Simulation summary

| Compound | Symmetry | Method | Density of states within about 0.2 eV of the Fermi level [states/eV per atom] |
|---|---|---|---|
| CuIn2SnBi | P3m1 | LDA | 0.541 |